Calculated properties

interstitial H near the interface of SiO2 on relaxed Si0.25Ge0.75(001), 1.2 Å into the amorphous SiO2 from interface 2, bonded to 1 Ge at charge +1, bonded to 1 Si at charge -1, Fermi level at the VBM of Si0.25Ge0.75, against H2 molecules; r2SCAN meta-GGA (remark: one site in one model; its rebonding leaves an atom further out short of a bond; not checked against measurements); formation energy (charge 0) 1.21 eV
CH₃O adsorbed on Mo(110) with an O precoverage of 6.2 nm⁻², 1.12 nm² cell; RPBE//rev-vdW-DF2 (remark: the same calculation in rev-vdW-DF2 missed its lab check on clean surfaces); formation energy (against CH4(g), H2O(g) and H2(g)) 0.49 eV; change in adsorption energy from the clean surface (positive if weaker) 0.18 eV